## fourth intermediate in the aqueous cleavage of the Ta-O bond of TaO(OH)2-OTaO(OH)2 (a cluster model of Ta2O5) by two HF, 3 further explicit waters, etchant at 1 mol/L, its parts already together, a path on which the metal first binds the new group; at this point: with the bond whole and a new group other than water on the metal
B3LYP-D4/C-PCM results
Ta-O distance (bond to the leaving group): 2.128 Å

## second transition state in the aqueous cleavage of the Ta-O bond of TaO(OH)2-OTaO(OH)2 (a cluster model of Ta2O5) by HO2⁻ (keeping its O-O bond), 3 further explicit waters, etchant at 1 mol/L, a path on which the metal first binds the new group; at this point: H transfer
B3LYP-D4/C-PCM results
Ta-O distance (bond to the leaving group): 2.180 Å
magnitude of the imaginary frequency: 270 cm-1

## second transition state in the aqueous cleavage of the Ta-O bond of TaO(OH)2-OTaO(OH)2 (a cluster model of Ta2O5) by acetic acid, 3 further explicit waters, etchant at 1 mol/L, a path on which the metal first binds the new group; at this point: H transfer
B3LYP-D4/C-PCM results
Ta-O distance (bond to the leaving group): 2.100 Å
magnitude of the imaginary frequency: 920 cm-1

## second saddle point along the reaction path for Ta–O bond rupture by H2SO4 in water-solvated TaO(OH)2-OTaO(OH)2 (cluster model for Ta2O5), 3 further explicit waters, etchant at 1 mol/L, its parts already together, a path on which the metal first binds the new group; at this point: H transfer
B3LYP-D4/C-PCM results
Ta-O distance (bond to the leaving group): 2.098 Å
magnitude of the imaginary frequency: 978 cm-1

## fifth transition state in the aqueous cleavage of the Ta-O bond of TaO(OH)2-OTaO(OH)2 (a cluster model of Ta2O5) by two HF, 3 further explicit waters, etchant at 1 mol/L, its parts already together, a path on which the metal first binds the new group; at this point: 2 H transfers
B3LYP-D4/C-PCM results
Ta-O distance (bond to the leaving group): 2.244 Å
magnitude of the imaginary frequency: 483 cm-1

## the third intermediate in the aqueous cleavage of the Ta-O bond of TaO(OH)2-OTaO(OH)2 (a cluster model of Ta2O5) by HF2⁻ with NH4⁺, 3 further explicit waters, etchant at 1 mol/L, its parts already together, a path on which the metal first binds the new group; at this point: with the bond whole and a new group other than water on the metal
B3LYP-D4/C-PCM results
Ta-O distance (bond to the leaving group): 2.324 Å

## third transition state for Ta–O bond cleavage in TaO(OH)2-OTaO(OH)2 (Ta2O5 cluster model) by HF in water, 3 further explicit waters, etchant at 1 mol/L, a path on which the metal first binds the new group; at this point: Ta-O breaks
B3LYP-D4/C-PCM results
Ta-O distance (bond to the leaving group): 3.236 Å
magnitude of the imaginary frequency: 51 cm-1

## gaseous Ta(OMe)2, name: dimethoxotantalum
ωB97X-D3(BJ) results
remark: a ground state's spin is unsure
Ta-O distance (center to ligand): 1.867 Å
O-Ta-O angle: 179 degrees

## gaseous Ta(OH)⁺, quartet, cation of: hydroxotantalum
ωB97X-D3(BJ) results
remark: a ground state's spin is unsure
Ta-O distance: 1.780 Å

## gaseous Ta(OH)
PBE0-D3(BJ) results
remark: spin-orbit coupling is treated only roughly
Ta-O distance (centre to ligand): 1.808 Å
intrinsic atomic orbital charge on the central Ta: 0.24 e
Bader charge on the central Ta: 0.58 e

## gaseous TaO2F, name: fluorodioxotantalum
ωB97X-D3(BJ) results
Ta-O distance (center to ligand): 1.727 Å
Ta-F distance: 1.903 Å
F-Ta-O angle: 112 degrees
O-Ta-O angle: 108 degrees

## gaseous TaOCl2⁻, singlet, anion of: dichlorooxotantalum
ωB97X-D3(BJ) results
Ta-O distance: 1.722 Å
Ta-Cl distance (center to ligand): 2.352 Å
Cl-Ta-Cl angle: 136 degrees
Cl-Ta-O angle: 112 degrees

## the fifth transition state in the aqueous cleavage of the Ta-O bond of TaO(OH)2-OTaO(OH)2 (a cluster model of Ta2O5) by H2O2 (keeping its O-O bond), 3 further explicit waters, etchant at 1 mol/L, a path on which the metal first binds the new group; at this point: Ta-O breaks
B3LYP-D4/C-PCM results
Ta-O distance (bond to the leaving group): 2.909 Å
magnitude of the imaginary frequency: 92 cm-1

## first activated complex formed as HF splits the tantalum–oxygen bond of TaO(OH)2-OTaO(OH)2 (a cluster mimicking Ta2O5) in aqueous solution, 3 further explicit waters, etchant at 1 mol/L, a path on which the metal first binds the new group; at this point: Ta-F forms
B3LYP-D4/C-PCM results
Ta-O distance (bond to the leaving group): 1.875 Å
magnitude of the imaginary frequency: 120 cm-1
Ta-F distance (forming bond): 2.852 Å
angle between the forming bond and the bond to the leaving group: 73 degrees

## gaseous Ta(OEt)⁻, quartet, anion of: ethoxotantalum
ωB97X-D3(BJ) results
Ta-O distance: 1.950 Å

## gaseous TaOCl3, name: trichlorooxotantalum
ωB97X-D3(BJ) results
Ta-O distance: 1.696 Å
Ta-Cl distance (center to ligand): 2.280 Å
Cl-Ta-Cl angle: 111 degrees
Cl-Ta-O angle: 108 degrees